Calculations on the (001) Dy2Co(SO4)2(TeO3)2 surface (space group P-1) (top layer a half-occupied layer of Co, then O, from the bulk band edges) with r2SCAN+U (remark: 4f levels left out) yield an EA of 2.37 eV.